Relaxed structures from a DFT study of these cases:
- H2 adsorbed on wurtzite CoO(0001) with 5.7 bridging OH per nm² (a model of cobalt's native oxide), carrying the product of MoOF4 → MoOF3* + F*
- the reaction MoOF3* + H2 → MoHOF2* + HF on wurtzite CoO(0001) with 5.7 bridging OH per nm² (a model of cobalt's native oxide), carrying the product of MoOF4 → MoOF3* + F*
- the reaction MoOF3* + H2 → MoHF3(OH)* on wurtzite CoO(0001) with 5.7 bridging OH per nm² (a model of cobalt's native oxide), carrying the product of MoOF4 → MoOF3* + F*

They can include metastable forms and reference structures, such as a clean host or a free molecule. Learned potentials proposed many of the starting structures, and made any amorphous part.

A slab (Co48F4H18MoO57), relaxed in r2SCAN+rVV10 with the first 40 atoms held:
128
Lattice="12.7368 0 0 -6.3684 11.0304 0 0 0 27.5" pbc="T T F"
H 1.754 0.906 6.001
H 8.122 0.905 6.001
H 0.161 3.662 6
H 6.529 3.664 6.001
H -1.429 6.42 6.001
H 4.937 6.42 6.001
H -3.023 9.176 6.001
H 3.343 9.178 6.001
O 1.616 0.842 6.953
O 7.983 0.842 6.953
O 4.662 0.851 7.036
O 11.029 0.853 7.035
O 0.023 3.598 6.952
O 3.07 3.609 7.035
O 6.391 3.6 6.953
O 9.437 3.61 7.036
O -1.568 6.356 6.953
O 1.477 6.366 7.036
O 4.799 6.357 6.953
O 7.845 6.368 7.035
O -3.161 9.113 6.953
O -0.115 9.124 7.035
O 3.206 9.114 6.953
O 6.253 9.126 7.036
Co -0.131 1.685 7.573
Co 6.238 1.686 7.574
Co -1.722 4.443 7.574
Co 4.645 4.444 7.574
Co -3.314 7.199 7.574
Co 3.053 7.201 7.574
Co -4.906 9.958 7.574
Co 1.46 9.959 7.574
Co 3.228 1.888 7.74
Co 9.595 1.89 7.74
Co 1.635 4.645 7.739
Co 8.002 4.647 7.74
Co 0.044 7.403 7.741
Co 6.411 7.405 7.74
Co -1.55 10.16 7.74
Co 4.818 10.162 7.739
O -0.048 1.876 9.513
O 4.755 4.511 9.528
O -1.63 4.63 9.499
O -3.261 7.329 9.522
O 3.146 7.312 9.507
O -4.826 10.088 9.524
O 1.551 10.128 9.526
O 6.335 1.825 9.553
O 3.18 1.825 9.678
O 9.538 1.848 9.701
O 1.593 4.608 9.694
O 7.925 4.633 9.702
O 0.044 7.383 9.689
O 6.353 7.396 9.693
O -1.588 10.086 9.693
O 4.781 10.135 9.69
Co 1.53 0.911 10.129
Co 4.741 6.377 10.091
Co -1.622 6.477 10.147
Co 3.138 9.165 10.105
Co 7.913 0.904 10.239
Co -0.062 3.715 10.182
Co -3.233 9.161 10.178
Co 4.761 0.903 10.347
Co 11.157 0.953 10.33
Co 6.344 3.646 10.271
Co 9.554 3.731 10.291
Co 3.169 3.664 10.364
Co 1.6 6.445 10.406
Co 7.93 6.475 10.406
Co 0.017 9.213 10.405
Co 6.36 9.229 10.396
O 1.494 0.838 12.043
O 4.794 6.19 11.997
O -1.602 6.436 12.034
O 3.187 8.989 12.008
O -0.144 3.667 12.086
O -3.243 9.09 12.095
O 7.959 0.85 12.21
O 6.473 3.609 12.245
O 9.575 3.689 12.239
O 4.711 0.879 12.303
O 11.171 0.923 12.321
O 3.104 3.601 12.318
O 1.613 6.412 12.366
O 7.827 6.537 12.38
O 0.055 9.231 12.36
O 6.298 9.258 12.401
Co 4.783 4.422 12.747
Co 6.336 1.758 12.785
Co 0.048 1.897 12.765
Co 9.541 1.852 12.794
Co 3.306 7.22 12.761
Co 6.15 7.357 12.838
Co -4.731 10.109 12.771
Co -1.595 4.712 12.918
Co -3.138 7.353 12.938
Co 1.739 10.024 12.867
Co 4.591 10.098 12.882
Co 3.013 1.739 13.03
Co 1.438 4.53 13.044
Co 8.037 4.661 12.99
Co -0.108 7.317 13.021
Co -1.702 10.034 13.045
O 1.39 2.645 14.097
O -0.103 5.446 14.134
F -3.102 5.61 14.064
O -1.648 8.24 14.136
O -3.382 10.922 14.083
O 4.675 7.412 14.246
O 3.165 10.142 14.255
O 6.476 1.692 14.734
O 9.367 2.206 14.731
O 4.917 4.841 14.751
H 4.837 5.832 14.805
H 4.522 8.154 14.844
F 7.512 4.092 14.912
H 1.26 2.631 15.049
H 3.093 10.727 15.017
H -3.458 10.899 15.04
H 5.81 4.609 15.064
H -0.26 5.476 15.081
H -1.733 8.143 15.088
Mo 7.882 2.211 15.646
F 8.222 0.573 16.528
F 7.637 3.061 17.295
H 11.258 0.73 21.494
H 10.781 1.175 21.845

A slab (Co48F3H17MoO57), relaxed in r2SCAN+rVV10 with the first 40 atoms held:
126
Lattice="12.7368 0 0 -6.3684 11.0304 0 0 0 27.5" pbc="T T F"
H 1.754 0.906 6.001
H 8.122 0.905 6.001
H 0.161 3.662 6
H 6.529 3.664 6.001
H -1.429 6.42 6.001
H 4.937 6.42 6.001
H -3.023 9.176 6.001
H 3.343 9.178 6.001
O 1.616 0.842 6.953
O 7.983 0.842 6.953
O 4.662 0.851 7.036
O 11.029 0.853 7.035
O 0.023 3.598 6.952
O 3.07 3.609 7.035
O 6.391 3.6 6.953
O 9.437 3.61 7.036
O -1.568 6.356 6.953
O 1.477 6.366 7.036
O 4.799 6.357 6.953
O 7.845 6.368 7.035
O -3.161 9.113 6.953
O -0.115 9.124 7.035
O 3.206 9.114 6.953
O 6.253 9.126 7.036
Co -0.131 1.685 7.573
Co 6.238 1.686 7.574
Co -1.722 4.443 7.574
Co 4.645 4.444 7.574
Co -3.314 7.199 7.574
Co 3.053 7.201 7.574
Co -4.906 9.958 7.574
Co 1.46 9.959 7.574
Co 3.228 1.888 7.74
Co 9.595 1.89 7.74
Co 1.635 4.645 7.739
Co 8.002 4.647 7.74
Co 0.044 7.403 7.741
Co 6.411 7.405 7.74
Co -1.55 10.16 7.74
Co 4.818 10.162 7.739
O -0.08 1.897 9.514
O 4.746 4.504 9.534
O -1.634 4.662 9.501
O 3.176 7.332 9.499
O -3.244 7.371 9.517
O -4.844 10.12 9.514
O 1.54 10.117 9.537
O 6.318 1.831 9.569
O 3.196 1.794 9.68
O 9.492 1.818 9.698
O 1.607 4.555 9.686
O 7.924 4.653 9.697
O 0.039 7.336 9.696
O 6.347 7.417 9.684
O -1.557 10.087 9.699
O 4.767 10.149 9.691
Co 1.508 0.94 10.133
Co 4.754 6.374 10.092
Co 3.136 9.175 10.131
Co -0.077 3.731 10.212
Co 9.557 3.714 10.224
Co -1.651 6.486 10.199
Co -3.244 9.212 10.167
Co 7.875 0.885 10.272
Co 11.137 0.965 10.332
Co 6.342 3.655 10.258
Co 1.642 6.403 10.328
Co 4.761 0.891 10.391
Co 3.175 3.622 10.385
Co 7.938 6.516 10.365
Co 0.026 9.172 10.39
Co 6.357 9.253 10.388
O 1.425 0.94 12.031
O 4.877 6.191 11.997
O 3.172 9.015 12.036
O -0.161 3.78 12.128
O -1.661 6.532 12.118
O -3.286 9.232 12.075
O 9.593 3.663 12.169
O 7.867 0.833 12.26
O 11.119 0.969 12.331
O 3.151 3.544 12.338
O 6.544 3.671 12.251
O 1.766 6.347 12.278
O 7.883 6.62 12.338
O 4.729 0.847 12.367
O 0.093 9.096 12.372
O 6.295 9.29 12.381
Co 4.81 4.417 12.722
Co 6.301 1.825 12.831
Co 9.476 1.86 12.776
Co -0.013 1.983 12.771
Co 8.11 4.736 12.794
Co 0.039 7.186 12.8
Co 3.4 7.237 12.758
Co 6.199 7.396 12.845
Co -4.777 10.218 12.837
Co -1.628 9.959 12.935
Co 4.6 10.131 12.87
Co -1.652 4.751 12.98
Co -3.161 7.494 12.995
Co 1.724 9.987 12.981
Co 2.977 1.697 13.115
Co 1.492 4.531 13.058
O 1.309 2.733 14.089
F 9.488 5.457 14.106
O -0.04 5.62 14.113
O 2.557 0.115 14.271
O 4.75 7.394 14.265
O -2.177 8.639 14.315
O 3.239 10.111 14.305
O 8.813 2.069 14.652
O 6.005 2.3 14.721
O 4.644 4.806 14.722
F 0.224 10.724 14.683
H 4.601 8.147 14.849
H -3.221 10.604 14.809
H 4.793 5.779 14.854
H 1.275 2.605 15.04
H -1.573 8.305 14.984
H -0.136 5.683 15.067
H 3.256 10.598 15.134
H 5.256 4.271 15.246
Mo 7.393 1.354 15.334
F 8.086 0.194 16.672
H 7.096 2.274 16.723

A slab (Co48F3H17MoO57), relaxed in r2SCAN+rVV10 with the first 40 atoms held:
126
Lattice="12.7368 0 0 -6.3684 11.0304 0 0 0 27.5" pbc="T T F"
H 1.754 0.906 6.001
H 8.122 0.905 6.001
H 0.161 3.662 6
H 6.529 3.664 6.001
H -1.429 6.42 6.001
H 4.937 6.42 6.001
H -3.023 9.176 6.001
H 3.343 9.178 6.001
O 1.616 0.842 6.953
O 7.983 0.842 6.953
O 4.662 0.851 7.036
O 11.029 0.853 7.035
O 0.023 3.598 6.952
O 3.07 3.609 7.035
O 6.391 3.6 6.953
O 9.437 3.61 7.036
O -1.568 6.356 6.953
O 1.477 6.366 7.036
O 4.799 6.357 6.953
O 7.845 6.368 7.035
O -3.161 9.113 6.953
O -0.115 9.124 7.035
O 3.206 9.114 6.953
O 6.253 9.126 7.036
Co -0.131 1.685 7.573
Co 6.238 1.686 7.574
Co -1.722 4.443 7.574
Co 4.645 4.444 7.574
Co -3.314 7.199 7.574
Co 3.053 7.201 7.574
Co -4.906 9.958 7.574
Co 1.46 9.959 7.574
Co 3.228 1.888 7.74
Co 9.595 1.89 7.74
Co 1.635 4.645 7.739
Co 8.002 4.647 7.74
Co 0.044 7.403 7.741
Co 6.411 7.405 7.74
Co -1.55 10.16 7.74
Co 4.818 10.162 7.739
O -0.071 1.909 9.509
O 4.733 4.51 9.534
O -1.642 4.665 9.502
O -3.262 7.345 9.525
O 3.199 7.332 9.497
O -4.837 10.121 9.513
O 1.548 10.119 9.533
O 6.31 1.823 9.561
O 3.186 1.807 9.679
O 9.509 1.853 9.696
O 1.615 4.558 9.688
O 7.904 4.644 9.699
O 0.055 7.35 9.692
O 6.368 7.403 9.696
O -1.57 10.062 9.7
O 4.779 10.16 9.69
Co 1.506 0.941 10.132
Co 4.77 6.368 10.118
Co 3.151 9.177 10.113
Co 7.894 0.903 10.232
Co -0.076 3.743 10.203
Co -1.642 6.496 10.184
Co -3.257 9.186 10.172
Co 11.145 0.982 10.325
Co 6.321 3.654 10.259
Co 9.543 3.743 10.26
Co 1.655 6.409 10.317
Co 4.748 0.88 10.356
Co 3.177 3.629 10.408
Co 7.941 6.486 10.415
Co 0.033 9.18 10.393
Co 6.364 9.246 10.381
O 1.408 0.935 12.03
O 4.886 6.184 12.029
O 3.199 9.017 12.023
O -0.152 3.793 12.123
O -1.602 6.598 12.09
O -3.343 9.172 12.083
O 7.924 0.866 12.211
O 6.473 3.606 12.234
O 9.568 3.744 12.204
O 4.669 0.787 12.331
O 11.115 1.001 12.315
O 1.778 6.356 12.262
O 3.171 3.543 12.364
O 7.881 6.539 12.401
O 0.119 9.162 12.393
O 6.289 9.286 12.371
Co 6.273 1.735 12.72
Co 3.4 7.246 12.744
Co 9.488 1.916 12.786
Co -0.016 1.999 12.771
Co 4.811 4.427 12.823
Co 0.074 7.234 12.811
Co -4.796 10.216 12.842
Co 4.609 10.154 12.848
Co -1.619 4.805 12.948
Co 6.216 7.391 12.853
Co -1.676 9.923 12.865
Co 1.772 10.058 12.88
Co 8.017 4.661 12.953
Co -3.155 7.452 13.028
Co 2.954 1.69 13.112
Co 1.503 4.544 13.058
O 1.303 2.744 14.09
F -3.046 5.599 14.125
O 0.024 5.673 14.107
O 4.73 7.502 14.245
O 2.527 0.114 14.277
O -2.144 8.658 14.308
O 3.204 10.285 14.253
H 7.663 4.312 14.622
O 6.323 1.966 14.688
O 9.03 2.297 14.657
O 4.645 4.957 14.793
H 4.691 5.954 14.81
H 4.587 8.25 14.835
H -3.237 10.604 14.799
H -1.515 8.313 14.949
H 3.19 11.016 14.879
H 1.269 2.614 15.041
H -0.157 5.69 15.05
Mo 7.588 2.788 15.528
H 5.259 4.633 15.478
F 6.561 4.09 16.539
F 8.044 2.12 17.206

A slab (Co48F4H18MoO57), relaxed in r2SCAN+rVV10 with the first 40 atoms held:
128
Lattice="12.7368 0 0 -6.3684 11.0304 0 0 0 27.5" pbc="T T F"
H 1.754 0.906 6.001
H 8.122 0.905 6.001
H 0.161 3.662 6
H 6.529 3.664 6.001
H -1.429 6.42 6.001
H 4.937 6.42 6.001
H -3.023 9.176 6.001
H 3.343 9.178 6.001
O 1.616 0.842 6.953
O 7.983 0.842 6.953
O 4.662 0.851 7.036
O 11.029 0.853 7.035
O 0.023 3.598 6.952
O 3.07 3.609 7.035
O 6.391 3.6 6.953
O 9.437 3.61 7.036
O -1.568 6.356 6.953
O 1.477 6.366 7.036
O 4.799 6.357 6.953
O 7.845 6.368 7.035
O -3.161 9.113 6.953
O -0.115 9.124 7.035
O 3.206 9.114 6.953
O 6.253 9.126 7.036
Co -0.131 1.685 7.573
Co 6.238 1.686 7.574
Co -1.722 4.443 7.574
Co 4.645 4.444 7.574
Co -3.314 7.199 7.574
Co 3.053 7.201 7.574
Co -4.906 9.958 7.574
Co 1.46 9.959 7.574
Co 3.228 1.888 7.74
Co 9.595 1.89 7.74
Co 1.635 4.645 7.739
Co 8.002 4.647 7.74
Co 0.044 7.403 7.741
Co 6.411 7.405 7.74
Co -1.55 10.16 7.74
Co 4.818 10.162 7.739
O -0.07 1.909 9.509
O 4.742 4.5 9.534
O -1.648 4.664 9.503
O 3.197 7.329 9.494
O -3.261 7.351 9.524
O -4.837 10.118 9.514
O 1.553 10.12 9.532
O 6.318 1.815 9.561
O 3.193 1.804 9.679
O 9.514 1.854 9.698
O 1.608 4.557 9.688
O 7.897 4.646 9.698
O 0.054 7.351 9.691
O 6.367 7.407 9.692
O -1.569 10.068 9.7
O 4.782 10.154 9.687
Co 1.511 0.941 10.123
Co 4.772 6.365 10.096
Co 3.153 9.174 10.113
Co 7.899 0.902 10.245
Co -0.083 3.742 10.2
Co -1.642 6.496 10.18
Co -3.254 9.19 10.164
Co 11.147 0.974 10.323
Co 6.331 3.639 10.28
Co 9.533 3.745 10.266
Co 1.653 6.41 10.317
Co 4.757 0.885 10.37
Co 3.177 3.629 10.399
Co 7.938 6.488 10.414
Co 0.036 9.183 10.389
Co 6.362 9.246 10.389
O 1.414 0.932 12.021
O 4.88 6.185 12.002
O 3.211 9.002 12.015
O -0.173 3.789 12.119
O -1.604 6.598 12.085
O -3.328 9.19 12.072
O 7.937 0.85 12.22
O 9.559 3.737 12.209
O 4.687 0.807 12.345
O 11.136 0.967 12.31
O 6.477 3.588 12.254
O 1.771 6.357 12.261
O 3.148 3.547 12.357
O 7.886 6.554 12.392
O 0.119 9.161 12.386
O 6.299 9.283 12.381
Co 6.301 1.739 12.794
Co 9.512 1.899 12.76
Co -0.014 1.994 12.76
Co 4.799 4.423 12.771
Co 0.068 7.236 12.811
Co 3.402 7.233 12.751
Co 6.211 7.385 12.841
Co -4.785 10.218 12.827
Co -1.634 4.807 12.946
Co -1.66 9.938 12.864
Co 1.781 10.036 12.889
Co 4.608 10.134 12.881
Co 1.483 4.546 13.048
Co 8.03 4.678 12.988
Co -3.153 7.463 13.019
Co 2.955 1.694 13.109
O 1.297 2.741 14.083
F -3.058 5.609 14.11
O 0.014 5.673 14.103
O 4.738 7.444 14.248
O 2.523 0.113 14.275
O -2.145 8.669 14.296
O 3.195 10.165 14.273
O 6.487 1.734 14.736
O 9.335 2.235 14.699
O 4.915 4.878 14.767
H 4.851 5.872 14.808
H 4.587 8.186 14.846
H -3.233 10.601 14.788
F 7.513 4.131 14.921
H 1.239 2.622 15.034
H -0.172 5.687 15.045
H -1.533 8.335 14.959
H 3.128 10.762 15.026
H 5.8 4.642 15.096
H 0.15 0.026 15.293
H 12.148 0.044 15.414
Mo 7.88 2.258 15.654
F 8.226 0.639 16.553
F 7.657 3.129 17.288

A slab (Co48F4H18MoO57), relaxed in r2SCAN+rVV10 with the first 40 atoms held:
128
Lattice="12.7368 0 0 -6.3684 11.0304 0 0 0 27.5" pbc="T T F"
H 1.754 0.906 6.001
H 8.122 0.905 6.001
H 0.161 3.662 6
H 6.529 3.664 6.001
H -1.429 6.42 6.001
H 4.937 6.42 6.001
H -3.023 9.176 6.001
H 3.343 9.178 6.001
O 1.616 0.842 6.953
O 7.983 0.842 6.953
O 4.662 0.851 7.036
O 11.029 0.853 7.035
O 0.023 3.598 6.952
O 3.07 3.609 7.035
O 6.391 3.6 6.953
O 9.437 3.61 7.036
O -1.568 6.356 6.953
O 1.477 6.366 7.036
O 4.799 6.357 6.953
O 7.845 6.368 7.035
O -3.161 9.113 6.953
O -0.115 9.124 7.035
O 3.206 9.114 6.953
O 6.253 9.126 7.036
Co -0.131 1.685 7.573
Co 6.238 1.686 7.574
Co -1.722 4.443 7.574
Co 4.645 4.444 7.574
Co -3.314 7.199 7.574
Co 3.053 7.201 7.574
Co -4.906 9.958 7.574
Co 1.46 9.959 7.574
Co 3.228 1.888 7.74
Co 9.595 1.89 7.74
Co 1.635 4.645 7.739
Co 8.002 4.647 7.74
Co 0.044 7.403 7.741
Co 6.411 7.405 7.74
Co -1.55 10.16 7.74
Co 4.818 10.162 7.739
O -0.069 1.91 9.509
O 4.742 4.5 9.534
O -1.648 4.664 9.503
O 3.196 7.329 9.494
O -3.261 7.352 9.524
O -4.836 10.119 9.514
O 1.552 10.12 9.533
O 6.318 1.815 9.561
O 3.192 1.805 9.679
O 9.514 1.854 9.699
O 1.608 4.557 9.688
O 7.898 4.646 9.699
O 0.053 7.352 9.691
O 6.368 7.407 9.692
O -1.57 10.067 9.7
O 4.781 10.154 9.687
Co 1.511 0.941 10.124
Co 4.772 6.365 10.095
Co 3.152 9.174 10.113
Co 7.899 0.901 10.245
Co -0.083 3.743 10.203
Co -1.642 6.496 10.18
Co -3.255 9.19 10.168
Co 11.148 0.975 10.32
Co 6.331 3.639 10.279
Co 9.533 3.746 10.267
Co 1.652 6.41 10.317
Co 4.756 0.885 10.368
Co 3.177 3.63 10.399
Co 7.939 6.489 10.413
Co 0.035 9.184 10.391
Co 6.363 9.246 10.387
O 1.414 0.932 12.021
O 4.88 6.185 12.001
O 3.209 9.001 12.016
O -0.173 3.783 12.122
O -1.605 6.598 12.085
O -3.332 9.192 12.076
O 7.936 0.85 12.221
O 9.558 3.736 12.21
O 4.689 0.808 12.342
O 11.135 0.967 12.308
O 6.477 3.59 12.254
O 1.768 6.356 12.261
O 3.148 3.549 12.357
O 7.885 6.556 12.391
O 0.12 9.163 12.389
O 6.299 9.284 12.379
Co 3.399 7.231 12.749
Co 6.299 1.741 12.79
Co 9.51 1.899 12.758
Co -0.014 1.988 12.767
Co 4.799 4.424 12.771
Co 0.066 7.238 12.811
Co 6.209 7.386 12.839
Co -4.787 10.222 12.838
Co -1.633 4.807 12.946
Co -1.663 9.939 12.866
Co 1.782 10.037 12.892
Co 4.609 10.135 12.87
Co 1.481 4.545 13.049
Co 8.03 4.68 12.987
Co -3.153 7.464 13.02
Co 2.956 1.696 13.107
O 1.298 2.741 14.083
F -3.059 5.61 14.109
O 0.013 5.673 14.103
O 4.735 7.445 14.246
O 2.532 0.12 14.271
O -2.142 8.666 14.296
O 3.206 10.172 14.269
O 6.481 1.741 14.733
O 9.321 2.228 14.699
O 4.913 4.881 14.767
H 4.847 5.876 14.806
H 4.58 8.189 14.841
H -3.233 10.611 14.798
F 7.512 4.133 14.921
H 1.254 2.611 15.034
H -0.173 5.686 15.045
H -1.529 8.333 14.958
H 3.155 10.777 15.016
H 5.798 4.648 15.096
Mo 7.87 2.261 15.657
F 8.204 0.649 16.566
F 7.649 3.143 17.285
H 11.18 0.999 21.646
H 10.77 1.522 21.974

A slab (Co48F4H16MoO57), relaxed in r2SCAN+rVV10 with the first 40 atoms held:
126
Lattice="12.7368 0 0 -6.3684 11.0304 0 0 0 27.5" pbc="T T F"
H 1.754 0.906 6.001
H 8.122 0.905 6.001
H 0.161 3.662 6
H 6.529 3.664 6.001
H -1.429 6.42 6.001
H 4.937 6.42 6.001
H -3.023 9.176 6.001
H 3.343 9.178 6.001
O 1.616 0.842 6.953
O 7.983 0.842 6.953
O 4.662 0.851 7.036
O 11.029 0.853 7.035
O 0.023 3.598 6.952
O 3.07 3.609 7.035
O 6.391 3.6 6.953
O 9.437 3.61 7.036
O -1.568 6.356 6.953
O 1.477 6.366 7.036
O 4.799 6.357 6.953
O 7.845 6.368 7.035
O -3.161 9.113 6.953
O -0.115 9.124 7.035
O 3.206 9.114 6.953
O 6.253 9.126 7.036
Co -0.131 1.685 7.573
Co 6.238 1.686 7.574
Co -1.722 4.443 7.574
Co 4.645 4.444 7.574
Co -3.314 7.199 7.574
Co 3.053 7.201 7.574
Co -4.906 9.958 7.574
Co 1.46 9.959 7.574
Co 3.228 1.888 7.74
Co 9.595 1.89 7.74
Co 1.635 4.645 7.739
Co 8.002 4.647 7.74
Co 0.044 7.403 7.741
Co 6.411 7.405 7.74
Co -1.55 10.16 7.74
Co 4.818 10.162 7.739
O -0.069 1.91 9.509
O 4.742 4.5 9.534
O -1.648 4.663 9.503
O 3.196 7.329 9.494
O -3.262 7.352 9.524
O -4.836 10.118 9.514
O 1.552 10.119 9.533
O 6.318 1.815 9.561
O 3.192 1.805 9.679
O 9.514 1.853 9.698
O 1.607 4.557 9.688
O 7.897 4.646 9.699
O 0.054 7.352 9.691
O 6.368 7.407 9.692
O -1.571 10.067 9.7
O 4.781 10.154 9.687
Co 1.51 0.941 10.123
Co 4.771 6.365 10.095
Co 3.152 9.174 10.114
Co 7.899 0.901 10.244
Co -0.083 3.743 10.204
Co -1.642 6.496 10.179
Co -3.255 9.19 10.168
Co 11.148 0.975 10.32
Co 6.331 3.639 10.279
Co 9.533 3.745 10.266
Co 1.652 6.41 10.317
Co 4.756 0.885 10.368
Co 3.177 3.63 10.398
Co 7.939 6.489 10.414
Co 0.035 9.184 10.391
Co 6.363 9.246 10.388
O 1.415 0.931 12.021
O 4.88 6.185 12
O 3.209 9.001 12.016
O -0.173 3.781 12.122
O -1.605 6.597 12.084
O -3.332 9.19 12.075
O 7.937 0.849 12.221
O 9.558 3.735 12.209
O 4.689 0.807 12.342
O 11.136 0.967 12.308
O 6.477 3.589 12.253
O 1.768 6.356 12.261
O 3.148 3.549 12.356
O 7.885 6.555 12.392
O 0.119 9.163 12.389
O 6.3 9.284 12.379
Co 3.399 7.23 12.75
Co 6.301 1.74 12.79
Co 9.511 1.898 12.759
Co -0.013 1.986 12.767
Co 4.799 4.423 12.771
Co 0.065 7.237 12.811
Co 6.209 7.386 12.839
Co -4.786 10.222 12.836
Co -1.634 4.805 12.945
Co -1.663 9.939 12.867
Co 1.782 10.037 12.892
Co 4.61 10.135 12.872
Co 1.481 4.545 13.05
Co 8.03 4.678 12.987
Co -3.153 7.462 13.02
Co 2.958 1.696 13.106
O 1.298 2.739 14.082
F -3.057 5.609 14.109
O 0.014 5.672 14.103
O 4.735 7.445 14.246
O 2.532 0.119 14.27
O -2.142 8.664 14.295
O 3.206 10.173 14.268
O 6.48 1.742 14.734
O 9.325 2.233 14.698
O 4.912 4.879 14.766
H 4.848 5.873 14.807
H 4.581 8.188 14.841
H -3.233 10.613 14.798
F 7.511 4.134 14.921
H 1.255 2.609 15.033
H -0.175 5.685 15.044
H -1.529 8.331 14.957
H 3.152 10.776 15.018
H 5.798 4.645 15.095
Mo 7.871 2.26 15.655
F 8.208 0.642 16.556
F 7.648 3.136 17.286
